formula	symmetry	case	theory	density of states within about 0.4 eV of the Fermi level [states/eV per atom]
AgCo<sub>2</sub>Sc<sub>5</sub>	Fmmm, #69	neutral silver vacancy defect (Vac<sub>Ag</sub>), 32-atom cell	vdW-DF	1.066